Compound	Symmetry	Case	Theory	Result
TlAlPAs	Pm	(010) surface, 18.7 Å film	DFT (PBE)	calculated band gap 0.58 eV
trigonal In$_{2}$AlN$_{3}$	#156	neutral N vacancy (V$_\text{N}$) (site 2 of 6), 48-atom cell	DFT (PBE)	calculated widest DOS gap near the Fermi level E$_{F}$ 0.418 eV; calculated electronic gap between occupied and empty levels 0.000 eV
rhombohedral SnGe$_{3}$Te$_{4}$	#160	-	DFT (PBEsol)	mass density 6.352 g/cc; mean nearest-neighbor separation 2.868 Å; lattice constant a 8.479 Å; c-axis length 10.67 Å; mean Ge–neighbor distance (6 nearest neighbors) 3.034 Å; mean Sn–neighbor distance (6 nearest neighbors) 3.028 Å
tetragonal Li$_{4}$BaSe$_{2}$I$_{2}$	#123	-	SevenNet-l3i5 (machine-learned potential)	bulk modulus B 20 GPa